Calculated properties

compound & symmetry & functional & colour parameter L* & CIELAB a* & CIE b* & chroma (C*ab) \\
\hline
Cu2Pd3Y2 & C2/m & r2SCAN & 77 & 3 & 2 & 3 \\
CCa2Ir & P4/mmm & r2SCAN & 67 & 0.00 & 7 & 7 \\
CaAg2Ga5 & Immm & r2SCAN & 88 & -1 & 1 & 1 \\
CoNi & Pmmn & r2SCAN & 87 & -1 & 2 & 2 \\